The (010) surface of Nb5Ge4 (Pnma) was studied in r2SCAN meta-GGA, where its surface energy equals 1.54 J/m². The (312) facet of cadmium zinc sulfide (CdZn4S5) (I-4) was studied in DD-RSH-CAM, as a correction to r²SCAN+rVV10, where its ionisation energy by DD-RSH-CAM equals 7.17 eV and its electron affinity by DD-RSH-CAM equals 3.42 eV.